At the DFT (PBEsol) level, indium replacing germanium (site 2 of 2) in a sheet of GeAsSe (1 in 8) shows an E_vac − E_F of 5.6 eV.